Calculated properties

## bare Ru(0001), N,N-dimethylaniline adsorbed, 1.01 nm² cell, gas at 10 Pa
transition-state theory on r2SCAN+rVV10 results
log10 of the equilibrium fractional coverage by the intact molecule, ignoring reactions (250 °C): 0.0

## bare W(110) surface, (1-ethyl-1,4-cyclohexadiene)(ethylbenzene)ruthenium adsorbed, 1.13 nm² supercell, gas pressure 10 Pa
transition-state theory on r2SCAN+rVV10 results
remark: crowded by its periodic images; the adsorbed molecule has a nearly broken bond
log10 of the equilibrium fractional coverage by the intact molecule, ignoring reactions (250 °C): 0.0

## amorphous Si3N4 film surface with NH2 and NH site densities of 4.3 and 4.3 nm⁻², respectively, trichloro(cyclopentadienyl)hafnium adsorbed on a full inhibitor layer of acetic acid (bound by AcOH + NH2* → C2H3O2* + NH3; 4.3 per nm²), 1.16 nm² supercell, gas pressure 10 Pa
transition-state theory on rev-vdW-DF2//r2SCAN+rVV10 results
remark: not checked against measurements; one patch of a glass that a learned potential made; the slab has a lower form; with estimated vibrations
log10 of the equilibrium fractional coverage by the intact molecule, ignoring reactions (250 °C): -9.9

## OH-terminated amorphous TiO2 (4.1 OH nm⁻²), MoO2Cl2 adsorbed on a full inhibitor layer of 3-hexyne (bound by hexyne + H* → C6H11*; 2.7 per nm²), 1.46 nm² supercell, gas pressure 10 Pa
transition-state theory on rev-vdW-DF2//r2SCAN+rVV10 results
remark: not checked against measurements; one patch of a glass that a learned potential made; with estimated vibrations
log10 of the equilibrium fractional coverage by the intact molecule, ignoring reactions (400 °C): -9.3

## bare C54-phase TiSi2(001), MoO2Cl2 adsorbed on a full inhibitor layer of butanethiol (bound by BuSH → C4H9S* + H*; 5.1 per nm²), 1.57 nm² supercell, gas pressure 10 Pa
transition-state theory on rev-vdW-DF2//r2SCAN+rVV10 results
remark: not checked against measurements; the slab has a lower form; with estimated vibrations
log10 of the equilibrium fractional coverage by the intact molecule, ignoring reactions (400 °C): -9.1

## OH-terminated amorphous SiO2 (4.1 OH nm⁻²), bis(ethylbenzene)molybdenum adsorbed on a full inhibitor layer of bis(dimethylamino)dimethylsilane (bound by SiMe2(NMe2)2 + H* → SiC4H12N* + C2H7N; 2.1 per nm²), less one molecule per cell,, 1.45 nm² supercell, gas pressure 10 Pa
transition-state theory on rev-vdW-DF2//r2SCAN+rVV10 results
remark: not checked against measurements; one patch of a glass that a learned potential made; the reference layer relaxed to a lower form; the slab has a lower form; with estimated vibrations
log10 of the equilibrium fractional coverage by the intact molecule, ignoring reactions (250 °C): -7.2

## clean TiN(100), RuO4 adsorbed on a full inhibitor layer of 1,2,4-triazole (bound by triazole → C2H2N3* + ½ H2; 5.6 per nm²), less one molecule per cell,, 1.78 nm² supercell, gas pressure 10 Pa
transition-state theory on rev-vdW-DF2//r2SCAN+rVV10 results
remark: not checked against measurements; with estimated vibrations
log10 of the equilibrium fractional coverage by the intact molecule, ignoring reactions (250 °C): 0.0

## OH-terminated amorphous Al2O3 (7.2 OH nm⁻²), (diethylamino)trimethylsilane adsorbed, 1.11 nm² supercell, gas pressure 10 Pa
transition-state theory on rev-vdW-DF2//r2SCAN+rVV10 results
remark: not checked against measurements; one patch of a glass that a learned potential made; the slab has a lower form
log10 of the equilibrium fractional coverage by the intact molecule, ignoring reactions (250 °C): -5.9

## OH-terminated amorphous HfO2 (6.7 OH nm⁻²), tricarbonyl(trimethylenemethane)ruthenium adsorbed on a full inhibitor layer of aniline (bound by aniline + OH* → C6H6N* + H2O; 4.2 per nm²), 1.19 nm² supercell, gas pressure 10 Pa
transition-state theory on rev-vdW-DF2//r2SCAN+rVV10 results
remark: not checked against measurements; one patch of a glass that a learned potential made; with estimated vibrations
log10 of the equilibrium fractional coverage by the intact molecule, ignoring reactions (250 °C): -10.4

## bare Cu(111) surface, (cyclopentadienyl)tris(dimethylamido)hafnium adsorbed on a full inhibitor layer of butylamine (bound by BuNH2 → C4H10N* + ½ H2; 6.1 per nm²), less one molecule per cell,, 1.48 nm² supercell, gas pressure 10 Pa
transition-state theory on optB88-vdW//r2SCAN+rVV10 results
remark: not checked against measurements; with estimated vibrations
log10 of the equilibrium fractional coverage by the intact molecule, ignoring reactions (250 °C): -8.6

## amorphous Ta2O5 with 4.7 OH per nm², tris(acetylacetonato)ruthenium adsorbed, 1.27 nm² cell, gas at 10 Pa
transition-state theory on rev-vdW-DF2//r2SCAN+rVV10 results
remark: not checked against measurements; crowded by its periodic images; one patch of a glass that a learned potential made; the slab has a lower form
log10 of the equilibrium fractional coverage by the intact molecule, ignoring reactions (250 °C): -2.4

## bare Pt(111) surface, H2O adsorbed on a full inhibitor layer of (dimethylamino)trimethylsilane (bound by SiMe3(NMe2) → SiC5H14N* + ½ H2; 1.8 per nm²), 1.67 nm² supercell, gas pressure 10 Pa
transition-state theory on rev-vdW-DF2//r2SCAN+rVV10 results
remark: r2SCAN+rVV10 missed its lab check on layers' densities and losses
log10 of the equilibrium fractional coverage by the intact molecule, ignoring reactions (250 °C): -8.2